DFT results

Crystal; Case; Functional; Remark; Result
gas-phase ion-pair formation e⁻ + BCl(NMe3) → BCl⁻ + NMe3⁺ + e⁻; -; ωB97M-V//ωB97X-D3(BJ); not checked against measurements; thermodynamic threshold (T = 0 K) 8.36 eV
aqueous cleavage of the In-O bond of [In(OH)3-OSi(OH)3]⁻ (a cluster model of a silicate of In) by H2O2 (keeping its O-O bond); with 3 extra explicit water molecules and 1 M etchant, route where the new group first attaches to the metal; PBE0-D3(BJ)/SMD//B3LYP-D4; "this method missed its lab check; the change with temperature is unreliable; the metal has fewer neighbors than in many solids, so may react far more easily than its film; the metal may hold too few waters; ωB97M-V's barriers on metals are below measured ones; forms with a further bridge, which can be much lower, were left out"; log10 k (Eyring, per bond, k in s⁻¹, 80 °C, 1 M etchant) 7.4
reaction CCCHCHCC* + O* → CCCHCCC* + OH* on the Mo(321) surface; -; optB88-vdW//rev-vdW-DF2; "the same calculation in rev-vdW-DF2 missed its lab check; a much lower path may exist"; E_a relative to separately adsorbed reactants 2.20 eV
bare W(110); "bis(cyclopentadienyl)dihydridomolybdenum adsorbed on a full inhibitor layer of acetylacetone (enol) (bound by Hacac → C5H7O2* + ½ H2; 2.7 per nm²), 1.48 nm² cell, gas at 10 Pa"; transition-state theory on r²SCAN+rVV10; "not checked against measurements; with estimated vibrations"; base-10 logarithm of the equilibrium fractional coverage of the intact adsorbate at 250 °C, without reactions -8.4